Task: estimate the SevenNet-l3i5 (machine-learned potential) result for Mn2Pd3Ag3 (I4mm) (-0.75% uniaxial strain along [001]).
Answer: elastic strain energy 0.190 meV atom⁻¹ and stress along the uniaxial loading direction (positive for tension) -0.482 GPa

Q: What does SevenNet-l3i5 (machine-learned potential) give for LiBO2 (P21/c) (-2.25% uniaxial strain along [001], other dimensions held)?
A: The elastic strain energy is 0.830 meV atom⁻¹ and the stress along the uniaxial loading direction (positive for tension) is -1.213 GPa.

Q: What does GGA-PBE give for tetragonal BaTiO3 (P4mm) (+2% biaxial strain in the (001) plane)?
A: The elastic strain energy is 7.664 meV atom⁻¹ and the ⟨σ∥⟩ (tension positive) is 4.602 GPa.

Q: What does r²SCAN give for cubic BN (-1% biaxial strain in the (001) plane)?
A: The elastic strain energy is 3.659 meV atom⁻¹ and the ⟨σ∥⟩ (tension positive) is -9.562 GPa.

Q: What does DFT-LDA give for an ultrathin sheet of TiSnSe4 (+1.2% biaxial strain in its plane)?
A: The elastic strain energy is 2.812 meV atom⁻¹ and the mean in-plane 2D stress (positive = tensile) is 0.958 N/m.

Task: estimate the PET-OMat-S (machine-learned potential) result for Sc3InN4 (C2/m, No. 12) (-1.5% uniaxial strain along [001]).
Answer: elastic strain energy 2.735 meV atom⁻¹ and stress along the uniaxial loading direction (positive for tension) -4.877 GPa

Q: What does MACE-MPA-0+D3(BJ) (machine-learned potential) give for Ga4Te2SeS (P3m1, No. 156) (-0.8% uniaxial strain along [11-20])?
A: The elastic strain energy is 0.321 meV atom⁻¹ and the stress along the uniaxial loading direction (positive for tension) is -0.489 GPa.

Task: estimate the GGA-PBE result for In2GaAlO6 (Cm, No. 8) (+3% biaxial strain in the (001) plane, other dimensions held).
Answer: elastic strain energy 16.20 meV atom⁻¹ and ⟨σ∥⟩ (tension positive) 7.133 GPa

Q: What does PBEsol+D3(BJ) give for trigonal Te (P3121, No. 152) (-1% biaxial strain in the (0001) plane)?
A: The elastic strain energy is 1.118 meV atom⁻¹ and the ⟨σ∥⟩ (tension positive) is -0.564 GPa.

Q: What does SevenNet-l3i5 (machine-learned potential) give for an ultrathin sheet of Sn3PbS2Se2 (-1.5% biaxial strain in its plane)?
A: The elastic strain energy is 3.006 meV atom⁻¹ and the mean in-plane 2D stress (positive = tensile) is -0.718 N/m.

Task: estimate the PET-OMAD-S (machine-learned potential) result for TaNb3N4 (Pmm2, No. 25) (-2% biaxial strain in the (001) plane).
Answer: elastic strain energy 14.79 meV atom⁻¹ and ⟨σ∥⟩ (tension positive) -11.59 GPa

Q: What does PET-OMat-S (machine-learned potential) give for Zn3S2Se (P3m1, No. 156) (+1% biaxial strain in the (0001) plane)?
A: The elastic strain energy is 1.755 meV atom⁻¹ and the ⟨σ∥⟩ (tension positive) is 1.296 GPa.

Q: What does PET-OMAD-S (machine-learned potential) give for PtNiSi2 (Pmc21, No. 26) (-4.5% uniaxial strain along [001])?
A: The elastic strain energy is 17.16 meV atom⁻¹ and the stress along the uniaxial loading direction (positive for tension) is -9.846 GPa.

Q: What does PBE+D3(BJ) give for CdI2-type MgBr2 (-0.5% biaxial strain in the (0001) plane)?
A: The elastic strain energy is 0.367 meV atom⁻¹ and the ⟨σ∥⟩ (tension positive) is -0.375 GPa.

Q: What does PET-OMAD-S (machine-learned potential) give for ZrTiO4 (Cmmm, No. 65) (+1.6% biaxial strain in the (100) plane)?
A: The elastic strain energy is 8.922 meV atom⁻¹ and the ⟨σ∥⟩ (tension positive) is 7.556 GPa.

Q: What does GFN1-xTB (tight binding) give for Ga2AlAs3 (P3m1, No. 156) (+1.5% biaxial strain in the (0001) plane)?
A: The elastic strain energy is 3.505 meV atom⁻¹ and the ⟨σ∥⟩ (tension positive) is 1.617 GPa.